DFT results

Q: What does rev-vdW-DF2 give for Hf₄Pb₄C₅Ge₃ [P3m1, #156]?
A: The electronic DOS in a window of about ±0.4 eV centered on the Fermi energy is 0.434 states/eV per atom.